[r2SCAN] SrFe2O4 (space group P21/c): magnon energy bandwidth = 155 meV, maximum spin wave speed c_max = 42 km s⁻¹, minimum spin-wave velocity = 34 km s⁻¹
[r2SCAN] Sr2La6Cu7FeO20 (space group Pm): magnon energy bandwidth = 483 meV
[r2SCAN] Sc3Co2Cu (space group P4/mmm): magnon energy bandwidth = 557 meV
[r2SCAN] Y12Co6Pd (space group Im-3): magnon energy bandwidth = 297 meV
[r2SCAN] AcMn2O6 (space group P-31m): magnon energy bandwidth = 137 meV, spin-wave stiffness = 224 meV Å², exchange stiffness = 3.9 pJ/m
[r2SCAN] Ni2FeS4 (space group Fd-3m): magnon energy bandwidth = 247 meV, spin-wave stiffness = 2330 meV Å², exchange stiffness = 15 pJ/m
[r2SCAN] Ti3Fe2Cu (space group P4/mmm): magnon energy bandwidth = 506 meV
[r2SCAN] Cs3LiMn2Br9 (space group P-3m1): magnon energy bandwidth = 81 meV, spin-wave stiffness = 184 meV Å², exchange stiffness = 1.5 pJ/m
[r2SCAN] CaY12Co6 (space group Im-3): magnon energy bandwidth = 373 meV
[r2SCAN] Sr6Mn5O15 (space group R32): magnon energy bandwidth = 73 meV, maximum spin wave speed c_max = 17 km s⁻¹
[r2SCAN+rVV10] RaGdAgSe3 (space group Cmcm): magnon energy bandwidth = 0.22 meV, maximum spin wave speed c_max = 0.14 km s⁻¹
[r2SCAN] Cs3KHg2F9 (space group P-3m1): magnon energy bandwidth = 1150 meV